Calculated properties

With PBEsol, we obtain for Si: silicon with 3 N added, in charge state +1, structure 8cc713 an energy relative to the starting structure of -2.84 eV.
Calculations on MgO: MgO with 2 B and 1 C added, and 1 Mg removed, in charge state −2, structure 54451d with r2SCAN yield an energy relative to the starting structure of -3.43 eV.